Computed values

Formula  Symmetry  System  Theory  Remark  Result
Cu in place of one Si atom 4.2 Å below the Ru/Si-terminated CsCl-type RuSi(110) surface  -  -  rev-vdW-DF2  -  Cu height above the topmost atoms of the clean surface -4.25 Å; Cu off-centering distance 0.04 Å; shortest Cu–Ru distance 2.56 Å; shortest Cu–Si distance 2.85 Å; Bader charge of the copper atom 0.15 e; Δr$_{max}$ (host atoms) 0.08 Å
an isolated pair of neutral Tc and Sn atoms  -  lowest electronic state found, the interaction energy over the bare nuclei's repulsion  scalar-relativistic r2SCAN  not checked against measurements; r2SCAN's free Tc atom has a configuration that isn't the lowest in CCSD(T)  screening function at an interatomic distance of 1.8 Å 0.000362; screening function at an interatomic distance of 2 Å 2.18e-05; screening function at an interatomic distance of 2.2 Å -0.000146; screening function at an interatomic distance of 2.4 Å -0.000221
aqueous [ZnF2(OH)(H2O)]⁻  -  tetrahedral, singlet  B3LYP-D4/C-PCM with no outer waters  -  bond length r(O-H) at the H bearing the most positive charge 0.972 Å; zero-point energy correction 101.6 kJ mol⁻¹; coordination number of Zn 4
clean tungsten (110) surface  -  tricarbonyl(trimethylenemethane)ruthenium adsorbed on a full inhibitor layer of acetylacetone (enol) (bound by Hacac → C5H7O2* + ½ H2; 2.7 per nm²), less one molecule per cell,, surface cell area 1.48 nm², p = 10 Pa  transition-state theory on rev-vdW-DF2//r2SCAN+rVV10  not checked against measurements; with estimated vibrations  log10 of the equilibrium fractional coverage of the molecular (non-dissociated) precursor state at 250 °C, ignoring its reactions 0.0
gaseous TaF5(C2H4)  -  name: (ethylene)pentafluorotantalum  PBE0-D3(BJ)//ωB97X-D3(BJ)  not checked against measurements; DFT may falsely share the charge between the ion's pieces  adiabatic ionization energy (cation is a weakly bound complex of fragments) 10.04 eV
single Cr atom on unsupported monolayer hexagonal BN with one B vacancy at 2% equibiaxial tensile strain  -  -  HSE06+rVV10 on r2SCAN+rVV10 geometries  not checked against measurements  barrier to cross the sheet from its landing position 1.12 eV
cyclo[CCCH$_2$CHCCCH$_2$CH](ads) on Ir(111)  -  -  optB88-vdW//rev-vdW-DF2  the same calculation in rev-vdW-DF2 missed its lab check  energy of formation from CH$_4$(g) and H$_2$(g) 7.78 eV
wurtzite-structure Al$_{0.75}$Sc$_{0.25}$N with 8.33% of its cation sites occupied by Ga  -  (0001) film, 0% biaxial strain, one Al$_{32}$Sc$_{12}$Ga$_4$N$_{48}$ SQS  PBEsol  not checked against measurements  lattice constant a 3.229 Å; lattice constant c 5.021 Å
monoclinic ZrO2  P21/c  Cl on O's site next to F on O's site, in its lowest form at each charge  HSE06  the supercell may bias an open shell's anisotropy; not checked against measurements  lowest of the three principal elastic dipole components, charge +1, Fermi level pinned to the VBM (positive = lattice dilation) 4.1 eV; elastic dipole tensor, middle principal component, q = +1, E$_F$ at VBM, positive if the defect expands the lattice 7.5 eV; P$_1$ in the +1 charge state for E$_F$ = E$_v$ (elastic dipole principal values ordered P$_1$ ≥ P$_2$ ≥ P$_3$, positive for dilatation of the crystal) 18.2 eV
a shorted capacitor of tetragonal (P4mm) PbTiO3 (001) between Ru-ended RuAl(001) electrodes  -  17 cation planes thick, ending in TiO2, CsCl-type RuAl strained to fit the film, abrupt single-domain model, planes counted from the interface that the polarization points away from  r2SCAN+rVV10  not checked against measurements; the electrode is strained by up to 8.0%  average cation Bader charge in cation layer 7 2.30 e; average cation Bader charge in cation layer 8 1.43 e; average cation Bader charge in cation layer 9 2.30 e; average cation Bader charge in cation layer 10 1.43 e; average cation Bader charge in cation layer 11 2.30 e; average cation Bader charge in cation layer 12 1.43 e
beta-Ga$_2$O$_3$  C2/m  vacant Ga site, Ga site type: 4 × O at mean 1.84 Å, spin polarization 2 μB at q = -1 and 1 μB at q = -2, metastable minimum used for q = -1  DD-r2SCAN + one-dimensional multiphonon theory with HSE06 coupling  one charge is never the lowest (negative U); the host also self-traps holes; from an extrapolated curve; near or past the s-wave limit, so it only shows fast capture; depends on where the coupling is taken; such values missed their lab check badly, and real capture can be far faster  σ$_p$(T = 300 K) for direct multiphonon capture of a hole at a defect of charge -2 1.3e-15 cm²
interfacial Cu at coincident Ru(0001)/TiN(001)  -  one solute atom per 1.01 nm², with TiN strained 3.1% and -0.2% to fit a 16:11 surface-cell match at 4.3° rotation  r2SCAN  this method missed its lab check; an idealized interface, with no sites tried inside the TiN; may not be fully relaxed  Δ(2γ_int) per solute atom in the Rice-Wang model, solute on the TiN fracture surface (negative = embrittling) 2.50 eV; change in ideal work of separation per unit area on solute segregation, solute remaining on the TiN surface 0.40 J/m²
α-cristobalite SiO$_2$(101) with mixed OSiMe3/OH termination (2.4 and 2.4 nm⁻², respectively)  -  etch step (*O)Si(CH3)3 + HCl(g) → *OH + SiCl(CH3)3(g) (HCl breaking the last Si-O back bond), in-plane supercell area: 1.63 nm2  transition-state theory on ωB97M-V//r2SCAN+rVV10 with a CCSD(T) cluster correction  r2SCAN+rVV10 missed its lab check on barriers  log10 of the gas-surface reaction rate per open site in s⁻¹ at 1 Torr and 25 °C, gas phase as the initial state -23.9; log10 of the gas-surface reaction rate per open site in s⁻¹ at 1 Torr and 250 °C, gas phase as the initial state -12.7; log10 of the gas-surface reaction rate per open site in s⁻¹ at 1 Torr and 600 °C, gas phase as the initial state -6.8; log10 of the rate coefficient in s⁻¹ for crossing the activation barrier from the adsorbed state, 25 °C -20.8; log10 of the rate coefficient in s⁻¹ for crossing the activation barrier from the adsorbed state, 250 °C -6.8; log10 of the rate coefficient in s⁻¹ for crossing the activation barrier from the adsorbed state, 600 °C 0.6
bond-breaking step that turns adsorbed CH$_3$CH into adsorbed CH$_3$C plus hydrogen adatom on Al/Ni-terminated NiAl(110)  -  -  rev-vdW-DF2  not checked against measurements  ΔE$_{rxn}$ (species adsorbed separately) -0.36 eV
gas-phase reaction Al(CH3CH(CH3)O)(CH3)2 + Si(OH)2(OSiH3)2 → Al(OSi(OH)(OSiH3)2)(CH3)2 + CH3CH(CH3)OH  -  second reactant: a molecular model of a geminal silanol; surface modeled: silica  ωB97X-D3(BJ)  -  reacting Al-O bond length in reactant 1 1.70 Å; Mayer's bond order for the reacting aluminum-oxygen bond in the first-listed reactant 1.14; atomic charge of Al in the first reactant from Hirshfeld population analysis 0.61 e; length of the reacting H–O bond in the second reactant 0.96 Å; BO_Mayer(H–O) of the reacting bond in reactant 2 0.93
gas-phase reaction Zn(NH2)(NMe2) → Zn(NMe2) + NH2  -  -  r2SCAN-D4//PBE0-D3(BJ)  not checked against measurements  enthalpy of bond dissociation at 298 K 333.1 kJ mol⁻¹